Computed values

With OFR2, we obtain for monoclinic Au1 In2 (space group C2/c) a D(E) averaged from about 0.2 eV below to about 0.2 eV above EF of 0.365 states/eV per atom.
With PBEsol, we obtain for orthorhombic Mg5 Y1 (space group Cmmm) (sheared by +1.2% between the [001] and [100] axes) (remark: without LO-TO splitting) a highest phonon wavenumber at q = 0 (without LO–TO splitting) of 234 1/cm.